Simulation summary

formula, space group, method, result
monoclinic La₃Ni₂Ga₃, C2/m, r2SCAN meta-GGA, volume-normalized absorption cross section of a small nanosphere in water (400–700 nm) 16 μm²/μm³; volume-normalized absorption cross section of a small nanosphere in water (700–1350 nm) 4.8 μm²/μm³
SrYPd4In2, P-6m2, r2SCAN meta-GGA, average partial charge on strontium by Bader partitioning 1.38 e; average partial charge on yttrium by Bader partitioning 1.77 e; average partial charge on palladium by Bader partitioning -0.93 e; average partial charge on indium by Bader partitioning 0.28 e